According to rev-vdW-DF2//r2SCAN+rVV10, the etch step (*Ge)2(*GeH)Ge(SH) + HBr(g) → (*Ge)2GeBr(SH) + *GeH2 (HBr breaking the Ge-Ge dimer bond) on germanium (100)-(2×1) whose dimers each hold one SH and one hydrogen, with all SH on the same side of the row (site Ge with starting Ge–S and Ge–Ge distances of 2.26 and 2.45, 2.46, 2.50 Å, cell 1.28 nm²) (remark: r2SCAN+rVV10 missed its lab check on barriers; a lower path may exist) has an activation barrier (from the adsorbed state) of 1.14 eV, a transition-state energy (relative to the separated reactants) of 0.80 eV and a reverse barrier of 0.81 eV. At the DFT-r2SCAN level, Mg migration by the interstitial mechanism in RhSi (space group Pnma) (axes b < a < c) shows a Bader charge of Mg (at the transition state) of 1.58 e, a magnetic moment of Mg (at the transition state) of 0 μB, a relaxation volume (at the transition state) of 19.4 Å³, a shortest Mg-Rh distance (at the transition state) of 2.36 Å and a shortest Mg-Si distance (at the transition state) of 2.36 Å.